Computed values

| Compound | Theory | Remark | Energy required to break the bond at T = 0 K [eV] |
|---|---|---|---|
| dissociation of gaseous ZnH(CF3) into ZnH and CF3 | CCSD(T)//ωB97X-D3(BJ) | not checked against measurements | 3.32 |